Formula  System  Functional  Remark  Ground-state IAO charge of Hf [e]
amorphous SiO2 with an orthorhombic Hf0.5Zr0.5O2(100) overlayer  Hf atom (bonded to 7 O at 1.99 to 2.61 Å and 1 F at 2.17 Å; bonded to the added F; 0.7 Å into the orthorhombic Hf0.5Zr0.5O2 from the interface) at an O vacancy with added F (charge +1; 0.7 Å into the orthorhombic Hf0.5Zr0.5O2 from the interface) in a stack  HSE  one small model of the interface; the alloy is an ordered stand-in  1.67